* w-AlN:Sc with Sc at 25% of cation sites, (0001) epitaxial film, -3% biaxial strain, alloy modeled by one Al<sub>36</sub>Sc<sub>12</sub>N<sub>48</sub> SQS: DFT-LDA (remark: not checked against measurements) static dielectric tensor component ε<sub>11</sub> = ε<sub>22</sub> at constant strain (3 ∥ c) 9.16, low-frequency dielectric constant for E ∥ c, clamped cell 11.02
* AlN (wurtzite), Mg content 16.7% and Ta content 8.33% of cation sites, (0001) epitaxial film, +3% biaxial strain, alloy modeled by one Al<sub>36</sub>Mg<sub>8</sub>Ta<sub>4</sub>N<sub>48</sub> SQS: r2SCAN meta-GGA (remark: not checked against measurements) static dielectric tensor component ε<sub>11</sub> = ε<sub>22</sub> at constant strain (3 ∥ c) 9.10, low-frequency dielectric constant for E ∥ c, clamped cell 11.54
* GaN (wurtzite), Mg content 16.7% and Zr content 16.7% of cation sites, (0001) epitaxial film, 0% biaxial strain, alloy modeled by one Ga<sub>32</sub>Mg<sub>8</sub>Zr<sub>8</sub>N<sub>48</sub> SQS: r2SCAN+rVV10 (remark: not checked against measurements) static dielectric tensor component ε<sub>11</sub> = ε<sub>22</sub> at constant strain (3 ∥ c) 10.71, low-frequency dielectric constant for E ∥ c, clamped cell 13.51
* wurtzite Al0.83Sc0.17N with O on 12.5% of the anion sites and compensating vacancies on 4.17% of the cation sites, stress-free, one quasi-random Al38Sc8N42O6 cell: HSE06 hybrid DFT static dielectric tensor component ε<sub>11</sub> = ε<sub>22</sub> at constant strain (3 ∥ c) 8.10, low-frequency dielectric constant for E ∥ c, clamped cell 12.70
* w-Ga<sub>0.75</sub>Sc<sub>0.25</sub>N:Gd with Gd at 8.33% of cation sites, cell and ions relaxed to zero stress, single Ga<sub>32</sub>Sc<sub>12</sub>Gd<sub>4</sub>N<sub>48</sub> SQS cell: r2SCAN meta-GGA (remark: not checked against measurements) static dielectric tensor component ε<sub>11</sub> = ε<sub>22</sub> at constant strain (3 ∥ c) 11.10, low-frequency dielectric constant for E ∥ c, clamped cell 14.05
* GaN (wurtzite), Sr content 12.5% and Ge content 12.5% of cation sites, cell and ions relaxed to zero stress, single Ga<sub>36</sub>Sr<sub>6</sub>Ge<sub>6</sub>N<sub>48</sub> SQS cell: DFT-LDA (remark: not checked against measurements) static dielectric tensor component ε<sub>11</sub> = ε<sub>22</sub> at constant strain (3 ∥ c) 11.41, low-frequency dielectric constant for E ∥ c, clamped cell 12.27
* AlN (wurtzite), Zn content 16.7% and Zr content 16.7% of cation sites, (0001) epitaxial film, +3% biaxial strain, alloy modeled by one Al<sub>32</sub>Zn<sub>8</sub>Zr<sub>8</sub>N<sub>48</sub> SQS: r2SCAN meta-GGA (remark: not checked against measurements) static dielectric tensor component ε<sub>11</sub> = ε<sub>22</sub> at constant strain (3 ∥ c) 10.76, low-frequency dielectric constant for E ∥ c, clamped cell 15.71
* Be/O co-substituted wurtzite Al<sub>0.67</sub>Sc<sub>0.33</sub>N (4.17% of cation sites Be, 4.17% of anion sites O), cell and ions relaxed to zero stress, single Al<sub>30</sub>Sc<sub>16</sub>Be<sub>2</sub>N<sub>46</sub>O<sub>2</sub> SQS cell: DFT (PBEsol) static dielectric tensor component ε<sub>11</sub> = ε<sub>22</sub> at constant strain (3 ∥ c) 9.95, low-frequency dielectric constant for E ∥ c, clamped cell 14.30